Calculated properties

orthorhombic NbMo (space group Cmmm) was studied in TPSS, where its calculated E_g equals 0.0 eV.
orthorhombic CsBaI3 (space group Cmcm) was studied in DFT (PBEsol), where its volume equals 50 Å3/atom.